DFT results

We ran r2SCAN on r2SCAN+rVV10 geometries on a freestanding ZrO$_{2}$ membrane with (100) faces and 6 cation layers, derived from the polar oIII polymorph (Pca2_1) (polar direction c, at the film's own equilibrium in-plane lattice, areas of the bulk-truncated cell, no surface passivation) (remark: not checked against measurements; the film left that phase as it relaxed, and what it became depends on the search) and found that its surface excess energy per unit area relative to the parent crystal, averaged over both sides is 0.986 J/m² and its ΔE vs. bulk monoclinic (P21/c) is 314.0 meV per cation.

When a freestanding HfO$_{2}$ thin film with (111) orientation and 5 cation layers derived from the R3 bulk structure (indexed on a 5.1 × 5.1 × 5.1 Å cell, with 2 × (O replaced by NH) on each face per 44 Å² cell, faces named by its polarization as cut) is calculated with one-shot HSE06 on r2SCAN+rVV10 orbitals and geometries (remark: not checked against measurements; the film left that phase as it relaxed, and what it became depends on the search), the slab excess energy over the bulk crystal and isolated NH$_{3}$ and H$_{2}$O at 0 K, divided by the combined area of both faces is 1.618 J/m² and the excess energy over the bulk monoclinic (P21/c) polymorph and free NH$_{3}$ and H$_{2}$O molecules at 0 K is 655.9 meV per cation.

When a free-standing (101) film of 8 cation layers cut from polar orthorhombic (Pca21) Hf0.5Zr0.5O2 (polar axis c, Hf and Zr in alternate planes, at -3% biaxial strain, bare) is calculated with PBEsol on r2SCAN+rVV10 geometries (remark: not checked against measurements; includes the effect of the field from its faces' net charge; it may have no barrier to the lower form; only metastable), the slab excess energy over the equally strained bulk, divided by the combined area of both faces is 1.890 J/m² and the relative energy (unstrained monoclinic P21/c bulk taken as zero) is 635.0 meV per cation.